hexagonal La2O3 (P-3m1), Re on La's site | DD-RSH-CAM (remark: a further charge may be stable) | most positive thermodynamically stable charge state: 4 e | lower limit of the stable charge states: -4 e
2H-MoTe2 (P6_3/mmc, #194), arsenic substituting for molybdenum | r2SCAN+rVV10 with HSE06 band edges (remark: this method missed its lab check) | most positive thermodynamically stable charge state: 1 e
HfZrO4 (P-1, #2), copper substituting for zirconium, an ordered alloy | DD-RSH-CAM (remark: the carriers may be the host's own; a charge may not be stable; a further charge may be stable; this method missed its lab check) | most positive thermodynamically stable charge state: 3 e
cubic GaAs, sodium substituting for gallium | r2SCAN with HSE06 band edges (remark: a further charge may be stable) | most positive thermodynamically stable charge state: 0.00 e | lower limit of the stable charge states: -2 e
Zn2SnO4 (P4_122, #91), silicon substituting for zinc, on the 4c site with 4 O neighbours at a mean 1.99 Å | hybrid DFT (HSE06) (remark: a further charge may be stable) | most positive thermodynamically stable charge state: 2 e | lower limit of the stable charge states: 0.00 e
Ge4Se3S (P-1), As on Se's site, an ordered alloy, on the 2i site with 3 Ge neighbours at a mean 2.57 Å | DD-RSH-CAM (remark: this method missed its lab check) | most positive thermodynamically stable charge state: 0.00 e | lower limit of the stable charge states: -1 e
wurtzite ZnO (P63mc), C on Zn's site | hybrid DFT (HSE06) (remark: a further charge may be stable) | most positive thermodynamically stable charge state: 2 e | lower limit of the stable charge states: 0.00 e
ZnInGaO4 (R3m, #160), beryllium substituting for indium | r2SCAN with HSE06 band edges (remark: a charge may not be stable; the carriers may be the host's own; this method missed its lab check) | most positive thermodynamically stable charge state: 3 e